- Mo3Nb2Ti (Amm2, #38), (110) facet, t_film = 7.8 Å: PET-MAD-S 1.6 (machine-learned potential) γ_surf 2.86 J m⁻²
- Al2Fe2La2C (C2/m, #12), (010) facet, t_film = 6.3 Å: LDA (remark: doubtful: it includes the strain energy of another functional's geometry) γ_surf 1.85 J m⁻²